Computed values

LDA run on MnTe2 (manganese ditelluride) (space group Cmce, no. 64), -1.6% biaxial strain in the (001) plane finished: theoretical band gap = 0.0 eV
rVV10 run on C9Cl5N (space group P-1, no. 2) finished: electron effective mass = 1.43 m_e
TM run on TaAuGa2 intermetallic (space group P4/mmm, no. 123) finished: volume = 16 Å³/atom
PET-MAD-S 1.6 (machine-learned potential) run on TiMoN2 (space group Pmm2) finished: bulk modulus = 250 GPa
PBEsol run on Nb2AlGa intermetallic (space group P2/c, no. 13) finished: volume = 16 Å³/atom
r2SCAN run on tungsten aluminum oxide WAlO4 (space group Cmmm, no. 65), +1.5% biaxial strain in the (001) plane finished: density of states within about 0.2 eV of the Fermi level = 0.169 states/eV per atom, energy relative to the unstrained cell = 7.314 meV/atom, mean in-plane stress, positive in tension = 7.701 GPa
PBEsol run on yttrium cobalt germanide YCoGe2 (space group Cmcm, no. 63) finished: bulk modulus = 116 GPa
MS-B86bl run on FInO3Se (space group P-1, no. 2) finished: onset of strong absorption (10 per μm) = 4.648 eV, reflectance at 589 nm = 9.909 %, refractive index at 589 nm = 1.919, extinction coefficient at 589 nm = 0.000, refractive index at 193 nm = 2.072, extinction coefficient at 193 nm = 0.903
LDA run on Zr2N2Te (space group Immm) finished: theoretical smallest direct gap = 0.373 eV
LDA run on zirconium titanium sulfide Zr2TiS6 (space group P-31m, no. 162) finished: elastic constant C33 = 58.01 GPa, elastic constant C44 = 18.12 GPa, Poisson's ratio (Hill average) = 0.206
HSE06 run on copper aluminum indium sulfide Cu4AlInS6 (space group Cm, no. 8), -1% uniaxial strain along [001] finished: density of states within about 0.4 eV of the Fermi level = 0.405 states/eV per atom, energy relative to the unstrained cell = 0.398 meV/atom, uniaxial stress, positive in tension = -0.659 GPa
OFR2 run on V2C (space group Pnma) finished: reflectance at 589 nm = 56.59 %, refractive index at 589 nm = 3.921, extinction coefficient at 589 nm = 3.452, refractive index at 193 nm = 1.674, extinction coefficient at 193 nm = 2.659